compound & space group & theory & calculated excess of the least direct gap over the band gap by G0W0, before the exciton [eV] \\
\hline
monoclinic lithium selenate & P2$_1$/c & G0W0@r²SCAN & 0.17 \\